First-principles data

Compound, Space group, Method, Surface energy [J/m2]
orthorhombic PtCa3Sr(103) surface, "Pbcm, #57", r2SCAN, 0.5